Simulation summary

r²SCANh run on orthorhombic TiNiSi [Pnma] finished: density ρ = 5.81 g/cm^3